r2SCAN+U predicts that cubic PbMnO₃ has a nearest neighbours (Mn–O) of 1.93 Å and a nearest neighbours (Pb–O) of 2.72 Å.
r2SCAN+rVV10 gives KIBr (space group I4/mmm) a nearest neighbours (I–I) of 2.80 Å, a nearest neighbours (I–Br) of 3.12 Å and a nearest neighbours (K–Br) of 3.26 Å.
r2SCAN predicts that Gd2(CN2)NCl (space group Cmmm) has a nearest neighbours (C–N) of 1.22 Å, a nearest neighbours (Gd–N) of 2.23 Å and a nearest neighbours (Gd–Cl) of 3.16 Å.
r2SCAN+U predicts that CoFeO(BO3) warwickite (space group Pnma) has a nearest neighbours (B–O) of 1.34 Å, a nearest neighbours (Fe–O) of 2.00 Å and a nearest neighbours (Co–O) of 2.02 Å.
r2SCAN+U predicts that SrWF6 (space group R-3) has a nearest neighbours (W–F) of 1.98 Å and a nearest neighbours (Sr–F) of 2.42 Å.
r2SCAN gives Ho₂Ti₃Si₄ (space group P4₁2₁2) a nearest neighbours (Si–Si) of 2.49 Å, a nearest neighbours (Ti–Si) of 2.55 Å and a nearest neighbours (Ho–Si) of 2.82 Å.
r2SCAN+U+rVV10 gives Cu₂FeCl₆ (space group P1̄) a nearest neighbours (Cu–Cl) of 2.18 Å and a nearest neighbours (Fe–Cl) of 2.21 Å.
r2SCAN+rVV10 gives Y₂As (space group Cmcm) a nearest neighbours (Y–As) of 2.86 Å.
r2SCAN predicts that Sc4Co2RuGa (space group R-3m) has a nearest neighbours (Sc–Ru) of 2.69 Å, a nearest neighbours (Sc–Co) of 2.74 Å and a nearest neighbours (Sc–Ga) of 2.83 Å.
r2SCAN+U gives RbU2O6 (space group Imma) a nearest neighbours (U–O) of 2.06 Å and a nearest neighbours (Rb–O) of 3.13 Å.
r2SCAN+U gives AgPuF₅ (space group C2/c) a nearest neighbours (Pu–F) of 2.12 Å and a nearest neighbours (Ag–F) of 2.33 Å.
r2SCAN+rVV10 gives CaGeBr (space group R3̄m) a nearest neighbours (Ge–Ge) of 2.56 Å and a nearest neighbours (Ca–Br) of 2.86 Å.
r2SCAN gives Ba₄Mg₃Au₂ (space group C2/m) a nearest neighbours (Mg–Au) of 2.79 Å and a nearest neighbours (Ba–Au) of 3.40 Å.
r2SCAN predicts that Sc4PdPt2Zn (space group R-3m) has a nearest neighbours (Sc–Pd) of 2.83 Å, a nearest neighbours (Sc–Pt) of 2.83 Å and a nearest neighbours (Sc–Zn) of 2.86 Å.
r2SCAN predicts that LiAg2GaF6 (space group P21/c) has a nearest neighbours (Ga–F) of 1.90 Å, a nearest neighbours (Li–F) of 2.02 Å and a nearest neighbours (Ag–F) of 2.42 Å.
r2SCAN+rVV10 gives C₁₀H₂₈ClN₅O₁₁S (space group C2) a nearest neighbours (H–Cl) of 2.18 Å.